Bi2Sn2O5 (P21)
functional: r²SCAN+rVV10
ρ: 8.25 g cm⁻³
E_hull (compound itself excluded from the hull): 66 meV per atom
cohesive energy: 4.42 eV/atom
total DOS at the Fermi energy: 0.02 per eV per atom

Rh3F4 (Pm-3n)
functional: r2SCAN
ρ: 6.54 g cm⁻³
E_hull (compound itself excluded from the hull): 430 meV per atom
cohesive energy: 3.78 eV/atom
total DOS at the Fermi energy: 0.27 per eV per atom

MgMnFeS3 (R3m)
functional: r²SCAN+rVV10
ρ: 3.86 g cm⁻³
cohesive energy: 4.30 eV/atom

CuGa3O5 (P2_1/m)
functional: r2SCAN
ρ: 6.05 g cm⁻³
E_hull (compound itself excluded from the hull): 21 meV per atom
cohesive energy: 4.77 eV/atom

CuFeCrO3 (P2_1/m)
functional: r²SCAN+U
ρ: 5.56 g cm⁻³
E_hull (compound itself excluded from the hull): 79 meV per atom

GeSi2H (P-1)
functional: r2SCAN
ρ: 2.96 g cm⁻³
E_hull (compound itself excluded from the hull): 47 meV per atom
cohesive energy: 3.84 eV/atom

WMo2N (C2/m)
functional: r2SCAN
ρ: 12.47 g cm⁻³
E_hull (compound itself excluded from the hull): 53 meV per atom
cohesive energy: 6.23 eV/atom
total DOS at the Fermi energy: 0.53 per eV per atom

Fe2Al2Si3 (I4/mmm)
functional: r2SCAN
ρ: 4.45 g cm⁻³
E_hull (compound itself excluded from the hull): 195 meV per atom
cohesive energy: 4.42 eV/atom
total DOS at the Fermi energy: 0.25 per eV per atom

Co3B7O13Br (Cc)
functional: r2SCAN
ρ: 4.06 g cm⁻³
E_hull (compound itself excluded from the hull): 7 meV per atom
cohesive energy: 6.18 eV/atom

Ti3Mn3Ge2Si (P-62m)
functional: r2SCAN
ρ: 5.99 g cm⁻³
cohesive energy: 4.64 eV/atom
total DOS at the Fermi energy: 0.42 per eV per atom

Cs2Au2Hg (I4/mmm)
functional: r2SCAN
ρ: 6.08 g cm⁻³
E_hull (compound itself excluded from the hull): 136 meV per atom
cohesive energy: 1.93 eV/atom

GdZrO4 (P-1)
functional: r2SCAN
ρ: 6.26 g cm⁻³
E_hull (compound itself excluded from the hull): 70 meV per atom
cohesive energy: 6.90 eV/atom